| Crystal | Space group | System | Functional | Remark | Result |
|---|---|---|---|---|---|
| epsilon-TiH2 | I4/mmm | (101) surface, 5.1 Å film | LDA | doubtful: it includes the strain energy of another functional's geometry | surface energy σ 1.76 J/m^2 |
| Cd2SSe | P3m1 | (11-20) surface, 6.3 Å film | GGA-PBEsol | - | ionization potential 5.95 eV |
| CoPt2NiSi4 | Pm | Ag substitutional on Pt (Ag(Pt)) (next to 2 Co, 2 Pt and 6 Si), with 25% silver and +0.5% equibiaxial strain parallel to (001) in the ordered crystal's frame | GGA-PBEsol | - | density of states within about 0.4 eV of the Fermi energy 0.304 states/eV per atom |
| Zn3S2Se | R3m | neutral Se vacancy (V(Se)), supercell size: 24 atoms | GGA-PBEsol | - | average outward displacement of the defect's nearest neighbors -0.237 Å; max. displacement of host atoms 0.471 Å |
| HgMg4Te5(100) | I-4 | 5.1 Å thick | RPBE | doubtful: it includes the strain energy of another functional's geometry | surface energy σ 0.43 J/m^2 |
| Cs4Li2InGaCl12 | I4/mmm | - | GGA-PBE | - | effective mass of electrons 0.65 m₀ |
| AuIn2 | - | thin (111)-oriented layer, roughly 11 Å in thickness, outermost In sites occupied by Sn | GGA-PBEsol | - | work function φ 4.25 eV |
| hawleyite (CdS) | - | (110) surface plane, 8.2 Å thick | GGA-PBEsol | - | surface energy σ 0.43 J/m^2 |